First-principles data

We ran GGA-PBEsol on rock-salt SrSe (space group Fm-3m) (at 4 GPa) and found that its mean lattice thermal conductivity at 300 K is 23.97 W/(m K) and its mean lattice thermal conductivity at 300 K with a single isotope of each element is 25.78 W/(m K).

When Al$_{3}$InP$_{4}$ (space group P$\bar{4}$3m) is calculated with PET-OMat-S (machine-learned potential), the mean lattice thermal conductivity at 300 K is 29.04 W/(m K) and the mean lattice thermal conductivity at 300 K with a single isotope of each element is 29.12 W/(m K).